- BaIn₂SnO₆ (R3̄): SevenNet-0 (machine-learned potential) volume 17.4 Å³ per atom
- SrMnGa₃ (Pm3̄m): PBEsol computed band gap 0.00 eV
- Ga₂S₂Te (I4₁md), +1% uniaxial strain along [100]: r2SCAN (remark: doubtful) mean electron effective mass 0.44 electron masses
- TaNb₂SiC₄ (P3m1), P3m1 order with 20% unlike pairs: PBEsol+DMFT largest lasting moment of a d shell in the paramagnet 0.102 μB, largest instantaneous moment of a d shell 1.627 μB, mass enhancement of the quasiparticles 1.053
- Cu₃AgNb₄O₁₂ (P1), at 2.5 GPa: TASK computed smallest direct gap 0.904 eV
- Cu₄CdHgSn₂Te₈ (Amm2), at 2 GPa: SOGGA computed band gap 0.00 eV
- Nb₄MnRu (Pmmn): r2SCAN density 9.123 g/cm³, mean distance to the nearest neighbour 2.684 Å, lattice constant a 3.152 Å, lattice constant b 4.501 Å, lattice constant c 13.54 Å, mean distance from the Nb site to its first shell of neighbours 2.928 Å
- Sc₃Nb₃Rh₄In₆ (Amm2): MACE-MPA-0 (machine-learned potential) volume 19.0 Å³ per atom
- Ag₂AuGaF₆ (C2/m): PBEsol formation energy -1.51 eV per atom
- HgMg₂S₂Te (P3m1), +1% uniaxial strain along [0001]: r2SCAN mean transverse strain -0.290 %
- AuCu₂Mg (I4̄m2): WC computed band gap 0.00 eV
- Mg₃Y₂Co₂ (Cmmm): HSE06 lowest optical phonon at the zone centre (negative if imaginary) 76.51 cm⁻¹